HfZrO4 (Pc), Ga substituting for Hf, polar orthorhombic phase, Hf and Zr in alternate (001) planes, charge 0, spin 1/2, about C1 symmetry, nucleus: O with 1 Ga at 2.03 Å, 1 Hf at 2.36 Å and 1 Zr at 2.36 Å, with the most spin | DFT-HSE06 (remark: a lower, rearranged state exists) | ¹⁷O HFC principal value Aii (lowest in magnitude) 73.1 MHz | oxygen-17 hyperfine interaction tensor eigenvalue with the middle absolute value 74.6 MHz | ¹⁷O principal hyperfine coupling constant (largest in magnitude) -299 MHz | core spin-polarisation contribution to A_iso(¹⁷O) 107 MHz
C (Fd-3m), substitutional Al, +1 charge state with 2 unpaired e⁻, excluding scattering by free carriers | r2SCAN + T-matrix and Boltzmann transport (remark: this method missed its lab check on dopants that give free carriers; leaves out scattering by the defect's spin or reorientation; rough, as its spin state depends on the k-points; sensitive to a small gap between the defect's levels) | lattice heat conductivity for 1 × 10¹⁷ defects per cubic centimetre at room temperature 2320 W m-1 K-1 | 300 K lattice thermal conductivity at a defect density of 1E18 cm-3 2170 W m-1 K-1 | lattice thermal conductivity at room temperature for a defect concentration of 1 × 10¹⁹ cm⁻³ 1500 W m-1 K-1 | κL at room temperature with 1 × 10²⁰ defects/cm³ 632 W m-1 K-1 | lattice part of the thermal conductivity at room temperature with 1 × 10²¹ defects per cm³ 225 W m-1 K-1
adsorbed H2O2 on unpassivated Si(100) with a p(2×2) buckled-dimer reconstruction, molecular adsorption, coverage 0.85 nm⁻² | RPBE-D3//r2SCAN+rVV10 (remark: the same calculation in r2SCAN+rVV10 missed its lab check; at best metastable, as a reacted form is lower in r2SCAN+rVV10) | adsorption energy E_ads (negative = exothermic) -0.74 eV
amorphous InGaZnO4, H atom (neighbours Zn at 1.68 Å (which has 4 O), Zn at 1.79 Å (4 O), In at 2.16 Å (5 O); nearest O at 2.40 and 2.45 Å) at interstitial H (charge -1; as H on metal; nearest metals Zn at 1.7 Å, Zn at 1.8 Å, In at 2.2 Å, Zn at 2.5 Å and In at 3.2 Å) | HSE06 on r2SCAN geometries (remark: such values missed their lab check, which had only other elements; a learned potential made the glass; usually not the lowest form at this charge) | ²H quadrupolar coupling constant (C_Q) 0.030 MHz | electric field gradient asymmetry parameter 0.89
ZrSiO4 (I41/amd), interstitial Cu | DFT-HSE06 (remark: this charge state isn't settled) | shortest Cu–O bond length, q = -2 2.06 Å
the gas-phase dissociation 2-C4F6⁺ → CF3CCCF2⁺ + F, parent molecule: hexafluoro-2-butyne | ωB97M-V//ωB97X-D3(BJ) (remark: not checked against measurements) | D(0 K) 1.45 eV
gas-phase reaction Rh(iPr-amd)3 → Rh(iPr-amd)2 + iPr-amd, iPr-amd: N,N'-diisopropylacetamidinato | ωB97M(2)//PBE0-D3(BJ) (remark: not checked against measurements) | bond-breaking enthalpy at 298 K 292.9 kJ mol⁻¹
Al/Ir-terminated IrAl(110) surface with adsorbed Al(CH3CH(CH2)CH3)3F | r2SCAN+rVV10//rev-vdW-DF2 (remark: the same calculation in rev-vdW-DF2 missed its lab check; a bond is so stretched that an adsorbate may be little more than its pieces) | E_f (vs. Al(s), CH4(g), HF(g), H2(g)) 5.27 eV
single Pd atom on free-standing graphene with a six-atom vacancy (one ring removed) whose 6 edge atoms are each terminated by one H | r2SCAN+rVV10 (remark: not checked against measurements) | permeation barrier across the sheet, referenced to the landing site 0.71 eV
O2 adsorbed at aminated monoclinic HfO2(001) (bridging NH2: 3.8 nm⁻², bridging OH: 3.8 nm⁻²), molecular adsorption, coverage 0.95 nm⁻² | r2SCAN+rVV10 (remark: the surface is metastable, as it has a lower form) | deformation energy of the surface 0.00 eV | E_def(adsorbate) 0.00 eV | adsorbate-slab interaction energy, excluding deformation energies -0.21 eV | dispersion component of the adsorption energy from the nonlocal correlation functional -0.13 eV | change in vibrational zero-point energy (ZPE) due to adsorption 0.02 eV | maximum harmonic frequency of the adsorbate 1610 1/cm
Ti2N (P4_2/mnm), Ta_i diffusion | optB86b-vdW on r2SCAN geometries (remark: not checked against measurements) | energy barrier for migration parallel to [110] 1.53 eV | migration barrier in all three dimensions 1.61 eV | E_sol of Ta at the highest saddle point (μ_Ta = E_bulk) 6.75 eV | true interstitial energy above the ground-state configuration on a host lattice site 0.88 eV | migration barrier for purely interstitial diffusion, without occupying a host lattice site 0.73 eV
CHC(ads) layer on Mo2N(001) (β phase, Mo/N-term.), periodic surface cell of 1.08 square nanometres | rev-vdW-DF2 (remark: not checked against measurements) | adsorbate formation energy averaged over the layer, 0.9 nm⁻², with chemical potentials set by CH4(g) and H2(g) 2.06 eV | adsorbate formation energy averaged over the layer, 1.9 nm⁻², with chemical potentials set by CH4(g) and H2(g) 2.13 eV | adsorbate formation energy averaged over the layer, 3.7 nm⁻², with chemical potentials set by CH4(g) and H2(g) 2.10 eV | adsorbate formation energy averaged over the layer, 5.6 nm⁻², with chemical potentials set by CH4(g) and H2(g) 2.16 eV | adsorbate formation energy averaged over the layer, 6.5 nm⁻², with chemical potentials set by CH4(g) and H2(g) 2.46 eV | adsorbate formation energy averaged over the layer, 7.4 nm⁻², with chemical potentials set by CH4(g) and H2(g) 2.70 eV
Ge-doped t-ZrO2 (P42/nmc) at 6.25% of cation sites, with dopants filling successive neighbouring cation planes perpendicular to the polar-phase c axis, supercell of Zr30Ge2O64, σij = 0 for all components | r2SCAN+rVV10 | Q_Bader(Ge), mean 2.49 e | Q_Bader(Zr), mean 2.70 e | Q_Bader(O), mean -1.34 e
Be-doped polar orthorhombic HfO2 (Pca2₁) with Be on 3.12% of cation sites and charge-compensating vacancies on 1.56% of O sites, no applied stress, one quasirandom Hf31BeO63 supercell, lowest-energy route found for polarity inversion of 32 f.u., path unconstrained | HSE06 on r2SCAN+rVV10 geometries | calculated band gap (at the transition state) 6.01 eV
single Ti adatom on a free-standing pristine 1H-WSe2 monolayer | RPBE on r2SCAN+rVV10 geometries (remark: not checked against measurements; the highest hop lies on one face, not in the crossing; assumes that the spin changes freely; a lower state that displaces an atom of the sheet isn't counted) | permeation barrier across the sheet, referenced to the lowest-energy site 0.36 eV
electron-attachment-induced CO loss from gas-phase Ru(CO)3(PF3) giving Ru(CO)2(PF3)⁻ | ωB97M-V//ωB97X-D3(BJ) (remark: not checked against measurements) | 0 K thermochemical limit for the reaction -0.22 eV